Relaxed structures from a DFT study of the reaction Si3H8(g) → SiH(SiH3)2* + H* (dissociative adsorption) at two neighbouring top atoms (bare Si and bare Si) on otherwise H-covered Si(111)

They can include metastable forms and reference structures, such as a clean host or a free molecule. Learned potentials proposed many of the starting structures, and made any amorphous part.

A slab (H24Si75), relaxed in r2SCAN+rVV10 with the first 27 atoms held:
99
Lattice="11.5311 0 0 -5.7655 9.9862 0 0 0 30" pbc="T T F"
H 0 0 6
H 3.844 0 6
H 7.687 0 6
H -1.922 3.329 6
H 1.922 3.329 6
H 5.765 3.329 6
H -3.844 6.657 6
H 0 6.657 6
H 3.844 6.657 6
Si 0 0 7.49
Si 3.844 0 7.49
Si 7.687 0 7.49
Si -1.922 3.329 7.49
Si 1.922 3.329 7.49
Si 5.765 3.329 7.49
Si -3.844 6.657 7.49
Si 0 6.657 7.49
Si 3.844 6.657 7.49
Si 0 2.219 8.275
Si 3.844 2.219 8.275
Si 7.687 2.219 8.275
Si -1.922 5.548 8.275
Si 1.922 5.548 8.275
Si 5.766 5.548 8.275
Si -3.844 8.877 8.275
Si 0 8.877 8.275
Si 3.844 8.877 8.275
Si -0.001 2.217 10.623
Si 3.844 2.218 10.626
Si 7.69 2.219 10.625
Si -1.923 5.547 10.623
Si 1.922 5.547 10.625
Si 5.768 5.549 10.624
Si -3.848 8.877 10.624
Si 0.001 8.877 10.624
Si 3.847 8.878 10.624
Si 1.921 1.109 11.411
Si 5.768 1.109 11.411
Si 9.611 1.109 11.416
Si -0.001 4.436 11.405
Si 3.847 4.44 11.408
Si 7.689 4.438 11.411
Si -1.923 7.768 11.402
Si 1.926 7.767 11.407
Si 5.763 7.765 11.418
Si 1.912 1.102 13.764
Si 5.769 1.107 13.764
Si 9.621 1.112 13.769
Si -0.009 4.424 13.756
Si 3.846 4.432 13.762
Si 7.7 4.433 13.764
Si -1.934 7.776 13.753
Si 1.927 7.774 13.761
Si 5.772 7.781 13.776
Si 1.92 3.329 14.539
Si 5.774 3.329 14.54
Si -0.004 6.655 14.502
Si 3.846 6.651 14.543
Si 7.688 6.652 14.547
Si 0 0.005 14.594
Si 3.843 0.005 14.55
Si 7.696 0.005 14.552
Si 9.611 3.322 14.58
Si 7.702 0.007 16.906
Si 1.824 3.196 16.9
Si -1.821 3.265 16.933
Si 5.783 3.313 16.888
Si -3.827 6.668 16.898
Si -0.046 6.671 16.858
Si 3.889 6.68 16.919
Si -1.93 9.982 16.905
Si 0.011 0.111 16.952
Si 1.916 5.485 17.327
Si 3.843 2.229 17.641
Si -1.924 5.502 17.647
Si 0.01 8.883 17.645
Si 7.723 2.232 17.659
Si 5.798 5.527 17.655
Si -3.864 8.889 17.667
Si 3.873 8.91 17.67
Si -0.003 2.225 18.031
H 1.49 5.392 19.037
H 3.849 2.232 19.139
H -1.875 5.568 19.145
H -0.005 8.84 19.141
H 7.685 2.215 19.156
H 5.806 5.536 19.152
H -3.822 8.866 19.164
H 3.847 8.874 19.166
H 3.536 5.201 20.267
Si 2.066 5.22 20.479
H 1.837 2.035 20.914
H 1.969 8.377 20.963
H -0.22 3.272 21.49
Si 1.258 3.266 21.487
H -0.116 7.245 21.516
Si 1.363 7.17 21.571
H 1.74 3.425 22.893
H 1.797 7.047 22.987

A slab (H24Si75), relaxed in r2SCAN+rVV10 with the first 27 atoms held:
99
Lattice="11.5311 0 0 -5.7655 9.9862 0 0 0 30" pbc="T T F"
H 0 0 6
H 3.844 0 6
H 7.687 0 6
H -1.922 3.329 6
H 1.922 3.329 6
H 5.765 3.329 6
H -3.844 6.657 6
H 0 6.657 6
H 3.844 6.657 6
Si 0 0 7.49
Si 3.844 0 7.49
Si 7.687 0 7.49
Si -1.922 3.329 7.49
Si 1.922 3.329 7.49
Si 5.765 3.329 7.49
Si -3.844 6.657 7.49
Si 0 6.657 7.49
Si 3.844 6.657 7.49
Si 0 2.219 8.275
Si 3.844 2.219 8.275
Si 7.687 2.219 8.275
Si -1.922 5.548 8.275
Si 1.922 5.548 8.275
Si 5.766 5.548 8.275
Si -3.844 8.877 8.275
Si 0 8.877 8.275
Si 3.844 8.877 8.275
Si 0 2.217 10.623
Si 3.843 2.219 10.626
Si 7.69 2.218 10.625
Si -1.922 5.546 10.623
Si 1.922 5.546 10.625
Si 5.768 5.548 10.625
Si -3.848 8.88 10.625
Si 0 8.877 10.623
Si 3.847 8.879 10.623
Si 1.922 1.113 11.418
Si 5.766 1.109 11.408
Si 9.611 1.109 11.415
Si 0 4.434 11.407
Si 3.846 4.439 11.411
Si 7.69 4.436 11.412
Si -1.924 7.767 11.4
Si 1.926 7.767 11.404
Si 5.764 7.766 11.415
Si -1.937 7.775 13.749
Si 1.914 1.109 13.774
Si 5.766 1.105 13.76
Si 9.622 1.113 13.768
Si -0.007 4.421 13.76
Si 3.844 4.431 13.766
Si 7.701 4.429 13.765
Si 1.927 7.774 13.757
Si 5.772 7.783 13.771
Si 7.694 0.006 14.545
Si 5.774 3.326 14.537
Si 7.684 6.65 14.543
Si -0.005 6.655 14.493
Si 3.847 6.653 14.536
Si 0.001 0.006 14.593
Si 3.843 0.001 14.551
Si -1.918 3.321 14.585
Si 1.921 3.335 14.565
Si -0.046 6.673 16.844
Si 7.698 0.008 16.897
Si 1.823 3.199 16.938
Si -1.813 3.257 16.94
Si 5.781 3.306 16.884
Si -3.833 6.663 16.893
Si 3.889 6.683 16.91
Si -1.929 9.973 16.905
Si 0.013 0.112 16.95
Si 1.916 5.496 17.334
Si 3.849 2.215 17.646
Si -1.924 5.502 17.631
Si 5.792 5.519 17.65
Si 0.014 8.877 17.647
Si 7.724 2.231 17.657
Si -3.867 8.882 17.666
Si 3.87 8.915 17.657
Si -0.004 2.21 18.059
H 3.878 2.189 19.142
H 5.791 5.517 19.147
H -1.885 5.589 19.126
H 1.583 5.706 19.067
H 0.018 8.816 19.145
H 7.681 2.21 19.154
H -3.827 8.856 19.162
H 3.827 8.893 19.153
H 2.618 3.895 20.282
Si 1.877 5.16 20.503
H 4.511 6.955 20.859
H -1.014 3.833 21.014
Si 3.186 6.824 21.507
H 2.451 8.11 21.464
Si -0.178 4.902 21.599
H -0.878 6.21 21.586
H 3.361 6.408 22.923
H 0.185 4.57 23.004

A slab (H24Si75), relaxed in r2SCAN+rVV10 with the first 27 atoms held:
99
Lattice="11.5311 0 0 -5.7655 9.9862 0 0 0 30" pbc="T T F"
H 0 0 6
H 3.844 0 6
H 7.687 0 6
H -1.922 3.329 6
H 1.922 3.329 6
H 5.765 3.329 6
H -3.844 6.657 6
H 0 6.657 6
H 3.844 6.657 6
Si 0 0 7.49
Si 3.844 0 7.49
Si 7.687 0 7.49
Si -1.922 3.329 7.49
Si 1.922 3.329 7.49
Si 5.765 3.329 7.49
Si -3.844 6.657 7.49
Si 0 6.657 7.49
Si 3.844 6.657 7.49
Si 0 2.219 8.275
Si 3.844 2.219 8.275
Si 7.687 2.219 8.275
Si -1.922 5.548 8.275
Si 1.922 5.548 8.275
Si 5.766 5.548 8.275
Si -3.844 8.877 8.275
Si 0 8.877 8.275
Si 3.844 8.877 8.275
Si -0.002 2.219 10.623
Si 3.843 2.219 10.625
Si 7.689 2.219 10.625
Si -1.924 5.548 10.622
Si 1.921 5.547 10.625
Si 5.768 5.549 10.623
Si -3.846 8.875 10.625
Si 0 8.877 10.624
Si 3.845 8.879 10.625
Si 1.92 1.107 11.407
Si 5.766 1.109 11.409
Si 9.61 1.11 11.415
Si -0.003 4.439 11.406
Si 3.847 4.441 11.406
Si 7.688 4.438 11.411
Si -1.921 7.767 11.409
Si 1.924 7.767 11.409
Si 5.763 7.766 11.416
Si 1.911 1.098 13.758
Si 5.765 1.107 13.761
Si 9.62 1.115 13.768
Si -0.012 4.429 13.757
Si 3.846 4.433 13.758
Si 7.698 4.433 13.764
Si -1.929 7.774 13.763
Si 1.923 7.774 13.765
Si 5.771 7.783 13.773
Si 7.693 0.008 14.547
Si 1.918 3.325 14.52
Si 5.772 3.329 14.539
Si 0 6.654 14.531
Si 3.846 6.654 14.539
Si 7.685 6.653 14.545
Si -0.003 0.006 14.593
Si 3.84 0.005 14.553
Si 9.61 3.324 14.581
Si 3.831 0.001 16.908
Si 7.696 0.014 16.897
Si 1.821 3.196 16.87
Si -1.82 3.268 16.935
Si 5.777 3.313 16.887
Si -3.832 6.67 16.895
Si -0.04 6.674 16.899
Si 3.889 6.686 16.913
Si 0.009 0.115 16.952
Si 1.925 5.481 17.331
Si 3.831 2.236 17.638
Si 5.793 5.526 17.649
Si 7.721 2.236 17.656
Si -1.934 5.504 17.651
Si -3.869 8.889 17.667
Si 0.008 8.899 17.656
Si 3.864 8.918 17.667
Si 0.009 2.231 18.027
H 1.926 5.075 19.042
H 3.807 2.26 19.136
H 5.792 5.526 19.146
H -1.918 5.572 19.148
H 7.683 2.215 19.154
H -3.83 8.86 19.164
H 0 8.894 19.152
H 3.821 8.893 19.163
H 0.77 6.798 20.258
Si 1.512 5.531 20.484
H -1.124 3.736 20.934
H 4.318 7.002 20.893
H 0.98 2.589 21.516
Si 0.229 3.862 21.512
H 4.357 4.648 21.515
Si 3.568 5.903 21.542
H 0.117 4.352 22.919
H 3.265 6.265 22.952

A slab (H24Si75), relaxed in r2SCAN+rVV10 with the first 27 atoms held:
99
Lattice="11.5311 0 0 -5.7655 9.9862 0 0 0 30" pbc="T T F"
H 0 0 6
H 3.844 0 6
H 7.687 0 6
H -1.922 3.329 6
H 1.922 3.329 6
H 5.765 3.329 6
H -3.844 6.657 6
H 0 6.657 6
H 3.844 6.657 6
Si 0 0 7.49
Si 3.844 0 7.49
Si 7.687 0 7.49
Si -1.922 3.329 7.49
Si 1.922 3.329 7.49
Si 5.765 3.329 7.49
Si -3.844 6.657 7.49
Si 0 6.657 7.49
Si 3.844 6.657 7.49
Si 0 2.219 8.275
Si 3.844 2.219 8.275
Si 7.687 2.219 8.275
Si -1.922 5.548 8.275
Si 1.922 5.548 8.275
Si 5.766 5.548 8.275
Si -3.844 8.877 8.275
Si 0 8.877 8.275
Si 3.844 8.877 8.275
Si 0 2.22 10.624
Si 3.845 2.22 10.624
Si 7.688 2.22 10.623
Si -1.922 5.547 10.625
Si 1.923 5.549 10.624
Si 5.765 5.549 10.625
Si -3.843 8.878 10.626
Si 0 8.878 10.625
Si 3.843 8.876 10.623
Si 1.924 1.112 11.411
Si 5.767 1.111 11.409
Si 9.61 1.11 11.407
Si 0.002 4.439 11.413
Si 3.844 4.438 11.414
Si 7.688 4.438 11.409
Si -1.919 7.765 11.407
Si 1.922 7.768 11.412
Si 5.763 7.768 11.408
Si 1.925 1.118 13.765
Si 5.768 1.112 13.762
Si 9.609 1.109 13.758
Si 0.002 4.439 13.768
Si 3.843 4.442 13.769
Si 7.686 4.437 13.761
Si -1.917 7.764 13.758
Si 1.921 7.768 13.766
Si 5.764 7.771 13.76
Si 0.005 0.004 14.544
Si 7.689 0.002 14.549
Si -1.921 3.326 14.544
Si -3.845 6.66 14.535
Si -1.92 9.983 14.536
Si 1.922 3.334 14.566
Si 5.766 3.331 14.554
Si 0.003 6.657 14.561
Si 3.844 6.66 14.557
Si 0.005 0.001 16.894
Si 7.69 0.002 16.902
Si 1.922 3.333 16.925
Si 5.766 3.332 16.908
Si 9.609 3.324 16.893
Si 0.006 6.652 16.92
Si 3.834 6.657 16.913
Si 7.683 6.661 16.881
Si -1.918 9.976 16.882
Si -1.934 5.544 17.644
Si -0.003 2.216 17.669
Si 3.849 2.203 17.652
Si 7.689 2.22 17.667
Si 1.922 5.544 17.726
Si 5.768 5.556 17.662
Si -3.839 8.875 17.656
Si 0.004 8.879 17.666
Si 3.85 8.883 17.664
H 3.858 2.148 19.143
H -1.985 5.526 19.135
H -0.014 2.212 19.166
H 7.695 2.226 19.163
H 5.796 5.577 19.156
H -3.834 8.871 19.152
H -0.001 8.905 19.161
H 3.869 8.914 19.158
Si 2.03 5.735 20.075
H 2.706 7.042 20.335
H 4.642 3.941 20.766
H -0.842 6.976 20.855
H 2.548 2.819 21.222
H -0.747 4.576 21.159
Si 3.255 4.125 21.259
Si 0.018 5.842 21.274
H 3.309 4.587 22.671
H 0.392 6.036 22.7

A slab (H24Si75), relaxed in r2SCAN+rVV10 with the first 27 atoms held:
99
Lattice="11.5311 0 0 -5.7655 9.9862 0 0 0 30" pbc="T T F"
H 0 0 6
H 3.844 0 6
H 7.687 0 6
H -1.922 3.329 6
H 1.922 3.329 6
H 5.765 3.329 6
H -3.844 6.657 6
H 0 6.657 6
H 3.844 6.657 6
Si 0 0 7.49
Si 3.844 0 7.49
Si 7.687 0 7.49
Si -1.922 3.329 7.49
Si 1.922 3.329 7.49
Si 5.765 3.329 7.49
Si -3.844 6.657 7.49
Si 0 6.657 7.49
Si 3.844 6.657 7.49
Si 0 2.219 8.275
Si 3.844 2.219 8.275
Si 7.687 2.219 8.275
Si -1.922 5.548 8.275
Si 1.922 5.548 8.275
Si 5.766 5.548 8.275
Si -3.844 8.877 8.275
Si 0 8.877 8.275
Si 3.844 8.877 8.275
Si -0.001 2.217 10.623
Si 3.844 2.218 10.626
Si 7.69 2.219 10.625
Si -1.923 5.547 10.623
Si 1.922 5.547 10.625
Si 5.768 5.549 10.624
Si -3.848 8.877 10.624
Si 0.001 8.877 10.624
Si 3.847 8.879 10.624
Si 1.921 1.109 11.411
Si 5.768 1.109 11.411
Si 9.611 1.109 11.416
Si -0.001 4.436 11.405
Si 3.848 4.44 11.408
Si 7.689 4.437 11.412
Si -1.923 7.768 11.402
Si 1.926 7.767 11.407
Si 5.764 7.765 11.417
Si 1.913 1.102 13.764
Si 5.769 1.107 13.764
Si 9.621 1.112 13.769
Si -0.009 4.424 13.756
Si 3.847 4.432 13.762
Si 7.7 4.433 13.764
Si -1.934 7.776 13.753
Si 1.927 7.774 13.761
Si 5.772 7.781 13.776
Si 1.921 3.328 14.539
Si 5.774 3.329 14.541
Si -0.004 6.655 14.502
Si 3.846 6.652 14.543
Si 7.688 6.652 14.547
Si 0 0.005 14.593
Si 3.843 0.005 14.551
Si 7.696 0.005 14.553
Si 9.611 3.323 14.58
Si 7.702 0.007 16.907
Si 1.824 3.197 16.899
Si -1.821 3.265 16.934
Si 5.782 3.313 16.889
Si -3.827 6.667 16.898
Si -0.046 6.672 16.857
Si 3.889 6.68 16.918
Si -1.93 9.983 16.905
Si 0.012 0.111 16.951
Si 1.916 5.486 17.327
Si 3.842 2.229 17.642
Si -1.923 5.502 17.648
Si 0.01 8.883 17.645
Si 7.723 2.232 17.66
Si 5.798 5.527 17.655
Si -3.864 8.889 17.667
Si 3.874 8.911 17.669
Si -0.002 2.224 18.032
H 1.495 5.398 19.039
H 3.846 2.231 19.141
H -1.873 5.569 19.145
H -0.006 8.839 19.142
H 7.685 2.216 19.157
H 5.806 5.537 19.152
H -3.824 8.865 19.164
H 3.85 8.875 19.166
H 3.538 5.176 20.27
Si 2.068 5.221 20.482
H 1.794 2.045 20.939
H 2 8.384 20.944
H -0.259 3.309 21.467
Si 1.219 3.286 21.494
H -0.084 7.268 21.533
Si 1.396 7.185 21.568
H 1.675 3.446 22.908
H 1.849 7.069 22.979

A slab (H24Si75), relaxed in r2SCAN+rVV10 with the first 27 atoms held:
99
Lattice="11.5311 0 0 -5.7655 9.9862 0 0 0 30" pbc="T T F"
H 0 0 6
H 3.844 0 6
H 7.687 0 6
H -1.922 3.329 6
H 1.922 3.329 6
H 5.765 3.329 6
H -3.844 6.657 6
H 0 6.657 6
H 3.844 6.657 6
Si 0 0 7.49
Si 3.844 0 7.49
Si 7.687 0 7.49
Si -1.922 3.329 7.49
Si 1.922 3.329 7.49
Si 5.765 3.329 7.49
Si -3.844 6.657 7.49
Si 0 6.657 7.49
Si 3.844 6.657 7.49
Si 0 2.219 8.275
Si 3.844 2.219 8.275
Si 7.687 2.219 8.275
Si -1.922 5.548 8.275
Si 1.922 5.548 8.275
Si 5.766 5.548 8.275
Si -3.844 8.877 8.275
Si 0 8.877 8.275
Si 3.844 8.877 8.275
Si -0.002 2.218 10.625
Si 3.844 2.217 10.624
Si 7.689 2.218 10.624
Si -1.922 5.547 10.623
Si 1.921 5.546 10.625
Si 5.768 5.548 10.624
Si -3.842 8.877 10.625
Si -0.001 8.877 10.623
Si 3.844 8.878 10.625
Si 1.922 1.11 11.411
Si 5.767 1.108 11.41
Si 9.609 1.109 11.416
Si -0.002 4.437 11.411
Si 3.846 4.437 11.404
Si 7.689 4.437 11.411
Si -1.918 7.764 11.412
Si 1.921 7.767 11.408
Si 5.767 7.768 11.408
Si 1.914 1.104 13.763
Si 5.767 1.105 13.762
Si 9.618 1.112 13.769
Si -0.01 4.424 13.765
Si 3.844 4.428 13.755
Si 7.7 4.432 13.762
Si -1.926 7.767 13.769
Si 1.92 7.773 13.763
Si 5.779 7.787 13.76
Si 3.842 0.002 14.549
Si 1.919 3.328 14.546
Si 5.773 3.329 14.534
Si 0.005 6.646 14.544
Si 3.853 6.656 14.504
Si 7.683 6.651 14.545
Si 0 0.008 14.587
Si 7.693 0.004 14.554
Si 9.608 3.321 14.584
Si 7.694 0.006 16.908
Si 0.01 0.119 16.944
Si 1.814 3.197 16.909
Si -1.823 3.26 16.938
Si 5.778 3.313 16.881
Si -3.839 6.668 16.895
Si -0.042 6.663 16.92
Si 3.895 6.688 16.862
Si -1.936 9.98 16.902
Si 1.942 5.488 17.335
Si 3.838 2.228 17.629
Si 5.779 5.528 17.643
Si 3.874 8.906 17.645
Si 7.715 2.232 17.658
Si -1.948 5.496 17.654
Si -3.873 8.89 17.663
Si 0.001 8.891 17.661
Si -0.009 2.219 18.052
H 3.854 2.231 19.127
H 2.264 5.406 19.074
H 5.734 5.543 19.141
H -1.966 5.556 19.15
H 3.861 8.844 19.141
H 7.668 2.218 19.156
H -3.831 8.872 19.16
H -0.025 8.877 19.157
H 0.151 5.363 20.249
Si 1.612 5.38 20.499
H 1.829 8.566 20.87
H 1.903 2.214 21.043
H 3.914 3.518 21.549
Si 2.373 7.35 21.516
H 3.854 7.356 21.483
Si 2.432 3.478 21.596
H 1.915 7.284 22.928
H 1.998 3.643 23.01

A slab (H24Si75), relaxed in r2SCAN+rVV10 with the first 27 atoms held:
99
Lattice="11.5311 0 0 -5.7655 9.9862 0 0 0 30" pbc="T T F"
H 0 0 6
H 3.844 0 6
H 7.687 0 6
H -1.922 3.329 6
H 1.922 3.329 6
H 5.765 3.329 6
H -3.844 6.657 6
H 0 6.657 6
H 3.844 6.657 6
Si 0 0 7.49
Si 3.844 0 7.49
Si 7.687 0 7.49
Si -1.922 3.329 7.49
Si 1.922 3.329 7.49
Si 5.765 3.329 7.49
Si -3.844 6.657 7.49
Si 0 6.657 7.49
Si 3.844 6.657 7.49
Si 0 2.219 8.275
Si 3.844 2.219 8.275
Si 7.687 2.219 8.275
Si -1.922 5.548 8.275
Si 1.922 5.548 8.275
Si 5.766 5.548 8.275
Si -3.844 8.877 8.275
Si 0 8.877 8.275
Si 3.844 8.877 8.275
Si -0.001 2.218 10.624
Si 3.843 2.219 10.625
Si 7.689 2.218 10.624
Si -1.923 5.546 10.623
Si 1.921 5.546 10.625
Si 5.768 5.548 10.624
Si -3.845 8.878 10.626
Si 0 8.877 10.624
Si 3.845 8.877 10.624
Si 1.921 1.111 11.413
Si 5.766 1.109 11.408
Si 9.611 1.108 11.413
Si -0.002 4.437 11.408
Si 3.846 4.439 11.408
Si 7.688 4.436 11.411
Si -1.921 7.765 11.407
Si 1.923 7.766 11.407
Si 5.765 7.766 11.412
Si 1.913 1.106 13.767
Si 5.766 1.107 13.76
Si 9.622 1.111 13.764
Si -0.011 4.425 13.761
Si 3.844 4.432 13.762
Si 7.699 4.43 13.764
Si -1.931 7.771 13.76
Si 1.923 7.772 13.762
Si 5.775 7.785 13.767
Si 3.842 0.001 14.549
Si 7.695 0.006 14.542
Si 1.917 3.333 14.549
Si 5.771 3.328 14.539
Si 7.684 6.65 14.545
Si -0.001 6.651 14.527
Si 3.851 6.656 14.529
Si 0 0.006 14.591
Si 9.61 3.318 14.579
Si 7.699 0.01 16.892
Si 0.011 0.117 16.949
Si 1.81 3.196 16.915
Si -1.819 3.253 16.931
Si 5.776 3.311 16.886
Si -3.834 6.662 16.895
Si -0.046 6.665 16.895
Si 3.89 6.687 16.896
Si -1.934 9.976 16.902
Si 1.928 5.49 17.338
Si 3.834 2.223 17.631
Si -1.939 5.488 17.645
Si 5.787 5.525 17.65
Si 0.012 8.89 17.646
Si 7.718 2.231 17.654
Si -3.87 8.884 17.664
Si 3.87 8.916 17.656
Si -0.009 2.217 18.059
H 3.836 2.209 19.128
H 1.736 5.293 19.096
H -1.934 5.53 19.141
H 5.774 5.534 19.148
H 0.016 8.88 19.144
H 7.679 2.208 19.151
H -3.826 8.86 19.161
H 3.832 8.892 19.153
H 3.421 6.64 20.155
Si 2.278 5.755 20.49
H -0.733 6.787 20.799
H 4.367 3.474 21.242
H 2.047 2.704 21.356
Si 0.538 6.941 21.539
Si 2.978 3.822 21.621
H 0.917 8.37 21.639
H 0.391 6.375 22.905
H 2.94 4.178 23.065
